DFT results

With DFT-r2SCAN, we obtain for GaAl₃As₂BiSb (space group Cm) a cell parameter a of 14.03 Å, a lattice constant b of 4.213 Å, a c lattice constant of 7.298 Å, a D_calc of 4.934 g/cm^3, a nearest-neighbor distance averaged over all atoms of 2.526 Å and a lattice angle β of the conventional cell of 99.97 °.

With DFT-HSE06, we obtain for ScInS₂ (space group R3m) (under biaxial strain of -1.2% in the (0001) plane) a cell parameter a of 3.688 Å, a c lattice constant of 22.74 Å, a D_calc of 4.163 g/cm^3, a nearest-neighbor distance averaged over all atoms of 2.713 Å, a minimum first-shell distance around S of 2.575 Å and a longest S bond length in the first coordination shell of 2.582 Å.

With DFT-PBEsol, we obtain for Ca3FeCu2O6 (space group C2/m) a cell parameter a of 8.292 Å, a lattice constant b of 5.415 Å, a c lattice constant of 6.282 Å, a D_calc of 4.780 g/cm^3, a nearest-neighbor distance averaged over all atoms of 2.020 Å and a lattice angle β of the conventional cell of 100.5 °.

With r²SCAN+D3(BJ), we obtain for sulfuryl dichloride (space group Fdd2) (under 4 GPa pressure) a cell parameter a of 9.354 Å, a lattice constant b of 13.32 Å, a D_calc of 2.584 g/cm^3, a nearest-neighbor distance averaged over all atoms of 1.649 Å, a minimum first-shell distance around Cl of 1.990 Å and a longest Cl bond length in the first coordination shell of 1.990 Å.

Calculations on ordered Ge₀.₅Si₃.₅C (space group R3m) (under 4 GPa pressure) with DFT-r2SCAN yield a cell parameter a of 3.524 Å, a c lattice constant of 44.21 Å, a D_calc of 3.073 g/cm^3, a nearest-neighbor distance averaged over all atoms of 2.103 Å, a minimum first-shell distance around C of 1.885 Å and a longest C bond length in the first coordination shell of 2.121 Å.

Calculations on WPtCd (space group P4/nmm) (under biaxial strain of +3% in the (001) plane) with DFT-r2SCAN yield a cell parameter a of 2.884 Å, a c lattice constant of 12.54 Å, a D_calc of 15.64 g/cm^3, a nearest-neighbor distance averaged over all atoms of 2.782 Å, a minimum first-shell distance around Cd of 2.884 Å and a longest Cd bond length in the first coordination shell of 3.237 Å.

With DFT-PBEsol, we obtain for InGaBP3 (space group P3m1) a cell parameter a of 3.726 Å, a c lattice constant of 9.369 Å, a D_calc of 4.250 g/cm^3, a nearest-neighbor distance averaged over all atoms of 2.196 Å, a minimum first-shell distance around B of 1.939 Å and a longest B bond length in the first coordination shell of 1.939 Å.

Calculations on Zr₃Cu₂ (space group I4/mmm) with DFT-r2SCAN yield a cell parameter a of 3.270 Å, a c lattice constant of 17.26 Å, a D_calc of 7.210 g/cm^3 and a nearest-neighbor distance averaged over all atoms of 2.782 Å.